Calculated properties

We ran rVV10 on VMo2Se6 (space group P-31m) (remark: without LO-TO splitting) and found that its top zone-centre optical mode is 311 cm-1. We ran PET-MAD-S 1.6 (machine-learned potential) on La₈Cu₂Ag (space group C2/m) (remark: without LO-TO splitting) and found that its top zone-centre optical mode is 144 cm-1. We ran DFT (PBEsol) on Ag2CoNiAl4 (space group P4mm) (remark: without LO-TO splitting) and found that its top zone-centre optical mode is 376 cm-1. We ran SevenNet-l3i5 (machine-learned potential) on EuCu2Al (space group R-3m) (remark: without LO-TO splitting) and found that its top zone-centre optical mode is 301 cm-1. When CoMn₂VO₆ (space group R3) is calculated with DFT (PBEsol) (remark: doubtful; without LO-TO splitting), the top zone-centre optical mode is 591 cm-1. We ran DFT (PBEsol) on Mg₂Hg₂ZnTe₅ (space group I4̄m2) (remark: without LO-TO splitting) and found that its top zone-centre optical mode is 281 cm-1. We ran PET-OMat-S (machine-learned potential) on Nb₃SbC (space group Cmcm) (remark: without LO-TO splitting) and found that its top zone-centre optical mode is 658 cm-1. When Ag₂PtI₃Br (space group Amm2) is calculated with r2SCAN meta-GGA (remark: without LO-TO splitting), the top zone-centre optical mode is 226 cm-1.